Calculated properties

At the r2SCAN+rVV10 level, cubic As1 Cl6 Cs3 (space group Fm-3m, no. 225) shows an E_form of -1.74 eV per atom. According to hybrid DFT (HSE06), CsLiCl2 (space group P4/nmm) has an E_form of -2.03 eV per atom. At the r2SCAN+rVV10 level, Sr2Cu2ThSe5 (space group C2/m) shows an E_form of -1.62 eV per atom. At the r2SCAN+U level, trigonal Cs1 Mo2 O8 V1 (space group P-3m1, no. 164) shows an E_form of -2.18 eV per atom.